Simulation summary

crystal & system & theory & remark & ⁶⁷Zn NMR quadrupolar coupling parameter C_Q [MHz] \\
\hline
low-density non-crystalline InGaZnO$_4$ (mass density 5.53 g/cm³) & Zn atom (bonded to 4 O; to 5 O without the defect; 3.63 Å from the defect) at an O vacancy holding one H (charge +1; as H on metal; the missing O was bonded to 2 In and 1 Ga; nearest metals In at 2.0 Å, In at 2.2 Å, Ga at 2.9 Å, Ga at 3.1 Å and Zn at 3.2 Å) & HSE06 on r2SCAN geometries & such values missed their lab check; a learned potential made the glass & -21.7 \\